An In atom (bonded to 5 O; 3.89 Å from the defect) at an O vacancy holding two H (charge 0; as two H on metals; the missing O was bonded to 2 In and 1 Ga; nearest metals Ga at 1.7 Å, In at 2.0 Å, In at 2.4 Å, Ga at 3.3 Å and Zn at 3.8 Å) in amorphous InGaZnO4 of low density (4.75 g/cm³) was studied in HSE06 on r2SCAN geometries (remark: such values missed their lab check, which had only other elements; a learned potential made the glass), where its ¹¹⁵In quadrupolar coupling constant C_Q equals 237 MHz.